Calculated properties

Mg2TlGaI8 (Cmmm) was studied in SevenNet-0 (machine-learned potential) (remark: doubtful: it relaxed to a cell whose proportions differ from the given one's by over 8%), where its atomic volume equals 41 Å³/atom.